NaH4O2I (space group P-1), selenium at the iodine position, 1 out of 6 by PET-OMat-S (machine-learned potential) -> ΔE_sub 2.02 eV
(010) GaAl4AsSb4 surface (space group Imm2), d_slab = 10.7 Å by DFT (PBEsol) -> surface energy per unit area 0.66 J/m2
Sr2HgPBi (space group P-1), tin at the bismuth position, 1 out of 6 by SevenNet-0 (machine-learned potential) -> ΔE_sub 0.35 eV
ZrPtSSe3 (space group Pm) by GW (G₀W₀@HSE06) -> calculated largest energy gap near the Fermi level 1.073 eV, calculated energy of the lowest unoccupied state relative to the highest occupied state 1.073 eV
VW3C4 (space group Fmm2) by PET-OMat-S (machine-learned potential) -> incompressibility 352 GPa
LaY2Ga6 (space group P-31m), aluminum at the gallium position, 1 out of 18 by DFT (PBEsol) -> electronic density of states near the Fermi level (within about 0.4 eV) 0.489 states/eV per atom
BeZn3SeTe3 (space group Cm) by HISS -> calculated band gap 2.31 eV
(110) MgHfZrZn surface (space group P4mm), d_slab = 10.9 Å by r²SCAN+SOC -> calculated band gap 0.00 eV
AgCuCdSiTe4 (space group I-4), bismuth at the silicon position, 1 out of 5 by DFT (PBEsol) (remark: doubtful: the moment doesn't fit the electron count, so bands are partly filled on this k-mesh) -> M_tot per cell 0.625 Bohr magnetons, maximum atom-resolved spin moment 0.046 Bohr magnetons
Ba2ScAgO4 (space group P4/mmm), calcium at the scandium position, 1 out of 4 by r2SCAN meta-GGA -> a 4.173 Å, cell length c 8.487 Å, average bond length at the dopant site (6 nearest neighbors) 2.236 Å, relative variation of the volume per atom 3.081 %
(100) TiIrZn2 surface (space group P21/m), d_slab = 9.9 Å by DFT-LDA -> electronic density of states near the Fermi level (within about 0.2 eV) 0.644 states/eV per atom
(001) NpS2 surface (space group P4/nmm), d_slab = 7.5 Å by HSE06 hybrid DFT -> magnetization M 1.26 μ_B/atom
Ba2TeH2 (space group I4/mmm), (100) surface, 13.0 Å film by DFT-LDA -> E_vac − E_VBM 2.71 eV
Heusler ThAu2In by HSE06 hybrid DFT -> calculated band gap 0.00 eV
Hf6AlInP2 (space group Amm2) by MS-B86bl -> electronic density of states near the Fermi level (within about 0.4 eV) 0.633 states/eV per atom
Ti2SiSb3 (space group P-4m2), bismuth at the antimony position (9-fold site), 1 out of 12 by DFT (PBEsol) -> ΔE_sub 0.48 eV
BaCuBiAs (space group P4/nmm) by SevenNet-0 (machine-learned potential) -> lowest zone-center optical phonon frequency (negative if imaginary) 21.32 cm^-1
(110) IrRhZnAl surface (space group F-43m), d_slab = 8.4 Å by HSE06 hybrid DFT (remark: doubtful: it includes the strain energy of another functional's geometry) -> surface energy per unit area 2.27 J/m2
(101) Mg4ZnIn5 surface (space group P4/mmm), d_slab = 9.4 Å by DFT-LDA -> electronic density of states near the Fermi level (within about 0.2 eV) 0.370 states/eV per atom
Zr6N6TeS2 (space group P-31m) by DFT (PBEsol) (remark: doubtful: the gap is so narrow that the bands may be inverted) -> hole effective mass (harmonic mean over directions) 0.421 m₀
(110) CdSn4Te5 surface (space group I4), d_slab = 13.9 Å by r²SCAN+SOC -> calculated E_g^dir 0.682 eV
(001) ZrPtSi2 surface (space group Cmcm), d_slab = 9.8 Å by MS-B86bl (remark: doubtful: it includes the strain energy of another functional's geometry) -> surface energy per unit area 1.56 J/m2
BaY2O4 (space group Fd-3m) by r2SCAN meta-GGA -> a 9.956 Å
(100) CdHg2SeTe2 surface (space group Cmc21), d_slab = 6.7 Å by DFT (PBEsol) -> E_vac − E_VBM 5.49 eV